Computed values

Cr2FeO4 (Fd-3m, no. 227) was studied in AM05, where its net spin moment equals 0.28 μB per atom. Experiment gives Cr2FeO4 (Fd-3m) a saturation moment per atom of 0.12 μB (spinel).
Ag3MnNi4 (I4/mmm, no. 139) was studied in GGA-PBEsol, where its net spin moment equals 0.66 μB per atom.
Within RPBE, LiV2O4 (Fd-3m) is found to have a net spin moment of 0.41 μB per atom.
Within GGA-PBE, Ba2S6VZr (P-3m1, no. 164) ((11-20) in-plane biaxial strain of -1.5%) is found to have a net spin moment of 0.04 μB per atom.
CrFeLaO4 (R3m, no. 160) was studied in GGA-PBE, where its net spin moment equals 1.12 μB per atom.
MnCoTe2 (P-3m1) was studied in GGA-PBE (remark: doubtful), where its net spin moment equals 1.29 μB per atom.
Within GGA-PBE, rutile F2Fe ((001) in-plane biaxial strain of +2%) (remark: doubtful: it relaxed to a cell whose proportions differ from the given one's by over 8%) is found to have a net spin moment of 0.00 μB per atom. Experiment gives F2Fe (amorphous) a saturation moment per atom of 1.3 μB (film, approximate; saturated at high field, below 21 K, magnetization).
Within GGA-PBE, Cr4LuSi2 (Pnnm, no. 58) is found to have a net spin moment of 0.00 μB per atom.
Mn2O7Tc2 (I4_1/amd, no. 141) was studied in r²SCAN, where its net spin moment equals 0.00 μB per atom.
FeSb3 skutterudite was studied in HSE, where its net spin moment equals 0.25 μB per atom.
ordered FeZn2Ge0.5Si0.5 (P-3m1, no. 164) was studied in GGA-PBE, where its net spin moment equals 0.08 μB per atom.
Within r²SCAN, VMoN2 (R-3m) (on the lattice of TaMoN2) (remark: doubtful) is found to have a net spin moment of 0.25 μB per atom.